Calculations on a N_3≡As configuration, As substituting for the dangling-bond Si, near the interface of Si3N4 on the polar Al0.25Ga0.75N faces (5.1 Å into the amorphous Si3N4 from interface 2, the N face, (000-1), of Al0.25Ga0.75N against Si3N4) with TASK (remark: one site in one model; the same calculation in HSE06 missed its lab check) yield an ε(0/-1) − E_VBM, Al0.25Ga0.75N of 2.58 eV and an ε(-1/-2) − E_VBM, Al0.25Ga0.75N of 3.27 eV.

Calculations on the hydrogen-chlorine pair (H_{i}–Cl_{O}) in monoclinic zirconium dioxide (charge -1, spin 1/2, on the O site with 3 Zr at a mean 2.09 Å, about C1 symmetry, nucleus: Zr with 7 O at 2.05 to 2.34 Å and 1 Cl at 3.28 Å, 4.02 Å from the atom with the most spin) with HSE06 hybrid DFT (remark: hardly checked against measurements for such a metal; the orbital term is left out, and may be large; the isotropic part lacks core polarization) yield a ⁹¹Zr anisotropic hyperfine coupling constant b (A∥ = a + 2b) of 0.90 MHz.

Calculations on N2O* → NO* + N* on acac-precovered Ru(0001) (2.5 acac/nm²) (1.59 nm² cell, acac: acetylacetonate) with rev-vdW-DF2 (remark: this method missed its lab check on clean surfaces' barriers; the clean surface's value is doubtful; the clean surface's cell may differ in width) yield a transition-state energy relative to that on the clean surface, both referenced to the gas phase of -0.02 eV.

With PBEsol on HSE06 geometries, we obtain for interstitial W in zinc-blende GaAs in F-43m (charge +1, spin 1/2, about C3v symmetry, nucleus: As with 4 Ga at 2.48 to 2.59 Å and 1 W at 2.78 Å, 2.78 Å from the atom with the most spin, mean of 3 alike) (remark: the isotropic part lacks core polarization; in a test radical the isotropic part was over 25% off the all-electron value) a ⁷⁵As isotropic hfcc of 0.71 MHz and a ⁷⁵As anisotropic hyperfine constant b (A∥ = a + 2b) of 20.9 MHz.

With r2SCAN meta-GGA, we obtain for Ni replacing Al at a mixed edge–screw threading dislocation with an a+c Burgers vector in hexagonal AlN (aluminum nitride) in P6_3mc (Burgers vector 1/3⟨11-23⟩, line along [0001], glide plane (1-100), lowest core structure found, one defect per 10.0 Å of line) (remark: this method missed its lab check in Si; may not be converged with the cell's size) a binding energy to the dislocation (positive = attractive) at a Fermi level 0.9 eV above the VBM of 1.96 eV and a binding energy to the dislocation (positive = attractive) at a Fermi level 3.58 eV above the VBM of 2.57 eV.

Calculations on a Zn atom (bonded to 4 O at 1.94 to 2.02 Å) in a-In-Zn-O (cation ratio In:Zn = 1:3) (defect-free, quenched sample 6) with HSE06 on r2SCAN geometries (remark: such values missed their lab check; a learned potential made the glass) yield a ⁶⁷Zn NQCC (C_Q) of -13.4 MHz.

With r2SCAN-D4/SMD//B3LYP-D4 with no outer waters, we obtain for the aqueous conversion of [Zr(C2H4NO2)(C2H5NO2)(OH)(H2O)3]²⁺ (pentagonal bipyramidal, singlet, ligand bound by 1 amine N and 2 carboxyl O, protonated at amine N) to [Zr(C2H5NO2)2(OH)2(H2O)2]²⁺ (pentagonal bipyramidal, singlet, ligand bound by 3 carboxyl O, protonated at amine N ×2) (balanced by liquid water; ligand, in any protonation state: glycinate) (remark: not checked against measurements) a standard Gibbs energy difference (products − reactants) at 25 °C of -7.3 kJ/mol.

With r2SCAN+rVV10//rev-vdW-DF2, we obtain for the reaction (EtCp)* → cyclo[C(CHCH3)CHCHCHCH]* + H* on Al-terminated Ni2Al3(10-11) (remark: the same calculation in rev-vdW-DF2 missed its lab check) an activation energy from the adsorbed reactant of 1.11 eV.

Calculations on an isolated Pt adatom at the B-type step (triangular microfacet) on Ir(111) with r2SCAN+rVV10 (remark: this method missed its lab check on metal adatoms; the program warned about an electronic state) yield an E_ads(step foot) relative to the gas-phase atom (negative = exothermic) of -6.157 eV.

With r2SCAN+rVV10, we obtain for bare ZrN(100) following bromine adsorption, 1.2 × 10¹⁴ cm⁻² Br added (0.84 nm² cell) a mean Bader charge of added Br bonded to 1 Zr of -0.74 e and a mean Br-Zr bond distance for added Br coordinated to 1 Zr of 2.659 Å.

With r2SCAN meta-GGA, we obtain for an In atom (bonded to 5 O; to 6 O without the defect; 3.40 Å from the defect) at interstitial H (charge -1; as a hydroxyl; nearest metals Zn at 2.6 Å, In at 2.7 Å, Ga at 2.8 Å, In at 2.9 Å and In at 2.9 Å) in non-crystalline In–Ga–Zn oxide with [In]:[Ga]:[Zn] = 5:1:6 (remark: not checked against measurements; a learned potential made the glass; it may ionize in a larger cell; metals trap two of the electrons, and in HSE06 such forms are almost never as stable as charge +1; without the cell's charged background, about 0.2 eV higher per unit of positive charge; with the core hole its sign may differ) an initial-state chemical shift of the In 1s binding energy from its mean in the defect-free film of 0.05 eV and a change in the atom's initial-state In 1s binding energy on introducing the defect of -0.10 eV.

With GGA-PBEsol, we obtain for Mo segregant at the Al-terminated Ir(111)/α-Al2O3(0001) coincidence interface (one solute atom per 0.77 nm², matched at 3:1 surface cells, rotated by 30°, Al2O3 strained by -1.1% and -1.1%) (remark: not checked against measurements; an idealized interface, with no sites tried inside the Al2O3; the cell's two interfaces act on each other across the thin layer) a segregation energy at the most stable site, relative to a substitutional site in bulk Ir (negative = favorable segregation) of -0.35 eV.

With r2SCAN-D4/SMD//B3LYP-D4, we obtain for the H3PO4-assisted Si-O hydrolysis step in aqueous etching of SiGe (modeled by the SiH(GeH3)2-OH cluster) (3 further explicit waters, etchant at 1 mol/L, associative path) (remark: this method missed its lab check; the change with temperature is unreliable) a log₁₀(k_TST/s⁻¹) per bond (80 °C, [etchant] = 1 M) of 0.9 and a log₁₀(k_TST/s⁻¹) per bond (160 °C, [etchant] = 1 M) of 1.3.

With CCSD(T) with measured sublimation enthalpies and rev-vdW-DF2's formation energy of the solid, we obtain for the reaction Ni(acac)2(g) + SiH3Cl(g) → NiSi(s) + 2 Hacac(g) + HCl(g) (Hacac: acetylacetone (enol), acac: acetylacetonate) a heat of reaction at 298 K (ΔH) of -0.68 eV.

Calculations on an O atom (in C5HF6O2; bonded to C, and to Zn of the surface; one of 2 alike) of reacted hexafluoroacetylacetone (enol) (split into C5HF6O2 (on Zn) and H (on O)) on clean wurtzite ZnO(10-10) (coverage 0.75 per nm²) with r2SCAN+rVV10 (remark: other products may be lower) yield a d_O-C of 1.26 Å, a d(O–Zn_surf) of 1.98 Å and a Δz above the uppermost heavy atom of the adsorbate-free surface of 1.7 Å.

With r2SCAN ΔSCF on r2SCAN+rVV10 geometries, we obtain for a surface Ga atom (bonded to 3 O, and to Cl of the adsorbate; level with the adsorbate-free surface's top heavy atom) beside reacted BCl3 (split into BCl2 (on Ga and O) and Cl (on Ga)) on clean (010) surface of β-Ga2O3 (coverage 0.73 per nm²) (remark: its lab check passed, but had no case like this; the surface is metastable, as it has a lower form; its calibration, in a metal, may not carry over; other products may be lower) a Ga 2p3/2 BE (vs. E_vac of the adsorbate-free surface, one-point calibration to experiment) of 1124.18 eV.